Q: What does HISS give for Ti-on-Al substitutional defect near the amorphous Al₂O₃/amorphous InGa₃Zn₂O₈ heterointerface (a-InGa₃Zn₂O₈ side, 0.0 Å from interface 1, site with 5 O nearest neighbors) (remark: one site in one model; one charge is only metastable; the glass itself may hold the carrier)?
A: The E_t − E_v (+1/0), a-InGa₃Zn₂O₈ is 3.98 eV.

Task: estimate the HSE06 result for Zn-on-Hf substitutional defect near the amorphous HfO₂/amorphous InGa₃Zn₂O₈ heterointerface (a-HfO₂ side, 5.6 Å from interface 2, site with 7 O nearest neighbors) (remark: one site in one model; includes a wider rearrangement of the stack; involves a charge at which the stack's own anions bond to each other; not converged with the cell's size; this method missed its lab check).
Answer: E_t − E_v (0/-2), a-InGa₃Zn₂O₈ 1.35 eV, CTL (0/-2) depth below the a-InGa₃Zn₂O₈ CBM 1.51 eV, E_t − E_v (0/-2), a-HfO₂ 1.25 eV and CTL (0/-2) depth below the a-HfO₂ CBM 4.31 eV